Calculated properties

Task: estimate the r2SCAN meta-GGA result for SrZn<sub>4</sub>S<sub>5</sub> (space group No. 12).
Answer: calculated minimum direct energy gap 1.605 eV

Task: estimate the HISS result for PdS<sub>2</sub>F (space group No. 20).
Answer: mean atomic volume 16.4 Å³/atom

Task: estimate the HSE03 result for Ti<sub>4</sub>ZnInC<sub>2</sub> (space group No. 187).
Answer: DOS near E<sub>F</sub> (about ±0.2 eV) 0.437 states/eV per atom

Q: What does r2SCAN meta-GGA give for BaZrAsPO<sub>8</sub> (space group No. 8) (under biaxial strain of -2.4% in the (001) plane)?
A: The lowest optical-branch frequency at the BZ center (negative for an imaginary mode) is -54.97 cm⁻¹, the direction-averaged optical dielectric constant is 3.031 and the orientationally averaged refractive index in the long-wavelength limit is 1.741.

Task: estimate the GGA-PBEsol result for CdHg2Zn3S6 (space group P3m1).
Answer: Debye characteristic temperature from elastic data 238.2 K

Task: estimate the PET-OMAD-S (machine-learned potential) result for Cd<sub>3</sub>PbSeTe<sub>3</sub> (space group No. 160) (remark: without LO-TO splitting).
Answer: highest-frequency Γ mode without LO–TO splitting 156 cm⁻¹

Q: What does GGA-PBEsol give for Ti<sub>4</sub>Mn (space group No. 87) (remark: without LO-TO splitting)?
A: The highest-frequency Γ mode without LO–TO splitting is 282 cm⁻¹.

Task: estimate the MACE-MPA-0 (machine-learned potential) result for Sr<sub>2</sub>Ni<sub>2</sub>SiGe<sub>5</sub> (space group No. 38).
Answer: v<sub>t</sub> (polycrystal) 2.562 km/s and Debye characteristic temperature from elastic data 316.9 K

Q: What does r2SCAN meta-GGA give for RuCuAl (space group No. 129)?
A: The ΔE<sub>f</sub> is -0.31 eV/atom.

Q: What does r2SCAN-L give for AlZn<sub>3</sub> (space group No. 166)?
A: The mean atomic volume is 15.1 Å³/atom.

Task: estimate the mBJ result for KCuI<sub>2</sub> (space group No. 122).
Answer: effective mass of electrons 0.37 m_0

Q: What does HSE06 hybrid DFT give for ZnCd<sub>2</sub>Se<sub>3</sub> (space group No. 156) (-3% uniaxial deformation along [0001])?
A: The average transverse strain is 0.920 %.

Task: estimate the AM05 result for LaCoSb<sub>2</sub> (space group No. 129).
Answer: magnetization M 0.22 μB per atom

Q: What does PET-OMat-S (machine-learned potential) give for InAl<sub>4</sub>N<sub>5</sub> (space group No. 160)?
A: The mean atomic volume is 11.7 Å³/atom.

Q: What does HSE06 hybrid DFT give for Pt5GaP (space group P4/mmm)?
A: The DOS near E<sub>F</sub> (about ±0.2 eV) is 0.106 states/eV per atom.

Q: What does WC give for PbAl<sub>4</sub>Sb<sub>4</sub>S (space group No. 160)?
A: The harmonic average of the effective mass of holes over crystal directions is 0.239 m_0.